r²SCAN+rVV10 predicts that amorphous Al69Y31 oxide (remark: a learned potential made the glass) has an electronic dielectric constant ε_el of 3.14 and an ε(0) of 12.5.
r²SCAN+rVV10 gives amorphous hafnium silicon zirconium oxide (Hf₀.₆₇Si₀.₂₇Zr₀.₀₆O₂) (remark: a learned potential made the glass) an electronic dielectric constant ε_el of 3.70 and an ε(0) of 14.0.
r²SCAN+rVV10 predicts that amorphous Si-La-O-N (cation ratio Si:La = 78:22, N/(N+O) = 0.35) (remark: a learned potential made the glass) has an electronic dielectric constant ε_el of 3.29 and an ε(0) of 10.2.
r²SCAN+rVV10 predicts that amorphous Ge–As–Te (27 at.% Ge, 43 at.% As and 30 at.% Te) (remark: a learned potential made the glass) has an electronic dielectric constant ε_el of 15.9 and an ε(0) of 21.8.
r²SCAN+rVV10 gives amorphous Ge–As–Sb–Se (6 at.% Ge, 6 at.% As, 13 at.% Sb and 75 at.% Se) (remark: a learned potential made the glass) an electronic dielectric constant ε_el of 8.35 and an ε(0) of 14.1.
r²SCAN+rVV10 gives amorphous B59N30H11 at 1.821 g/cm³ (remark: a learned potential made the glass) an electronic dielectric constant ε_el of 4.61 and an ε(0) of 6.65.
r²SCAN+rVV10 predicts that amorphous indium hafnium oxide (Hf/(In+Hf) = 0.2) (remark: a learned potential made the glass) has an electronic dielectric constant ε_el of 4.39 and an ε(0) of 17.2.
r²SCAN+rVV10 predicts that amorphous LaSiO (atomic ratio La:Si:O = 18.2:18.2:63.6) (remark: a learned potential made the glass) has an electronic dielectric constant ε_el of 3.29 and an ε(0) of 14.3.
r²SCAN+rVV10 gives amorphous Hf61Ti39 oxide (remark: a learned potential made the glass) an electronic dielectric constant ε_el of 4.84 and an ε(0) of 24.4.
r²SCAN+rVV10 gives amorphous HfYSiOx (Hf:Y:Si = 50:26:24) (remark: a learned potential made the glass) an electronic dielectric constant ε_el of 3.73 and an ε(0) of 15.6.
r²SCAN+rVV10 predicts that amorphous Si-B-O-N (cation ratio Si:B = 76:24, N/(N+O) = 0.76) (remark: a learned potential made the glass) has an electronic dielectric constant ε_el of 3.65 and an ε(0) of 7.30.
r²SCAN+rVV10 gives amorphous In-Sn-O (cation ratio In:Sn = 51:49) (remark: a learned potential made the glass) an electronic dielectric constant ε_el of 4.48 and an ε(0) of 16.6.
r²SCAN+rVV10 gives amorphous (Hf₀.₈₈Zr₀.₁₂)O₂ (remark: a learned potential made the glass) an electronic dielectric constant ε_el of 4.49 and an ε(0) of 20.4.
r²SCAN+rVV10 predicts that amorphous SiLaSrOx (Si:La:Sr = 56:35:9) (remark: a learned potential made the glass) has an electronic dielectric constant ε_el of 3.08 and an ε(0) of 11.9.
r²SCAN+rVV10 gives amorphous Al-Hf-La-O-N (cation ratio Al:Hf:La = 67:17:16, N/(N+O) = 0.42) (remark: a learned potential made the glass) an electronic dielectric constant ε_el of 4.20 and an ε(0) of 15.8.
r²SCAN+rVV10 predicts that amorphous Sb–Se (45 at.% Sb and 55 at.% Se) (remark: a learned potential made the glass) has an electronic dielectric constant ε_el of 11.5 and an ε(0) of 28.6.
r²SCAN+rVV10 predicts that amorphous Ge–Sb–S (21 at.% Ge, 29 at.% Sb and 50 at.% S) (remark: a learned potential made the glass) has an electronic dielectric constant ε_el of 9.52 and an ε(0) of 18.7.
r²SCAN+rVV10 gives amorphous ZnSiWOx (Zn:Si:W = 58:30:12) (remark: a learned potential made the glass) an electronic dielectric constant ε_el of 3.19 and an ε(0) of 9.50.
r²SCAN+rVV10 predicts that amorphous As8Se87S5 (remark: a learned potential made the glass) has an electronic dielectric constant ε_el of 7.46 and an ε(0) of 8.89.
r²SCAN+rVV10 gives amorphous Sn54Hf26Si12W8 oxide (remark: a learned potential made the glass) an electronic dielectric constant ε_el of 3.95 and an ε(0) of 13.9.
r²SCAN+rVV10 gives amorphous TaTiScOx (Ta:Ti:Sc = 56:37:7) (remark: a learned potential made the glass) an electronic dielectric constant ε_el of 4.65 and an ε(0) of 23.1.
r²SCAN+rVV10 predicts that amorphous Si94Al6 oxynitride with 13% N (remark: a learned potential made the glass) has an electronic dielectric constant ε_el of 2.42 and an ε(0) of 4.61.
r²SCAN+rVV10 gives amorphous Si₀.₄₇₂N₀.₅₂₈:H (6.2 at.% H, 2.8 g/cc) (remark: a learned potential made the glass) an electronic dielectric constant ε_el of 5.03 and an ε(0) of 9.74.
r²SCAN+rVV10 predicts that amorphous HfTaZrPbOx (Hf:Ta:Zr:Pb = 61:17:17:5) (remark: a learned potential made the glass) has an electronic dielectric constant ε_el of 4.46 and an ε(0) of 21.9.
r²SCAN+rVV10 gives amorphous TaTiBaOx (Ta:Ti:Ba = 71:23:6) (remark: a learned potential made the glass) an electronic dielectric constant ε_el of 4.38 and an ε(0) of 19.7.
r²SCAN+rVV10 predicts that amorphous Sb43Se57 (remark: a learned potential made the glass) has an electronic dielectric constant ε_el of 12.4 and an ε(0) of 35.1.
r²SCAN+rVV10 predicts that amorphous zinc tin gallium oxide (Sn/(Zn+Sn+Ga) = 0.18, Ga/(Zn+Sn+Ga) = 0.06) (remark: a learned potential made the glass) has an electronic dielectric constant ε_el of 4.23 and an ε(0) of 13.7.
r²SCAN+rVV10 gives amorphous HfAlTiZrOx (Hf:Al:Ti:Zr = 57:31:6:6) (remark: a learned potential made the glass) an electronic dielectric constant ε_el of 4.04 and an ε(0) of 17.9.
r²SCAN+rVV10 predicts that amorphous TiNbZrSiOx (Ti:Nb:Zr:Si = 30:27:24:19) (remark: a learned potential made the glass) has an electronic dielectric constant ε_el of 4.43 and an ε(0) of 19.8.
r²SCAN+rVV10 gives amorphous Si39Hf36Al25 oxide (remark: a learned potential made the glass) an electronic dielectric constant ε_el of 3.02 and an ε(0) of 8.53.
r²SCAN+rVV10 gives amorphous AlTiZrHfOx (Al:Ti:Zr:Hf = 29:27:25:19) (remark: a learned potential made the glass) an electronic dielectric constant ε_el of 4.34 and an ε(0) of 19.4.
r²SCAN+rVV10 predicts that amorphous GeO (atomic ratio Ge:O = 33.3:66.7) (remark: a learned potential made the glass) has an electronic dielectric constant ε_el of 2.64 and an ε(0) of 5.57.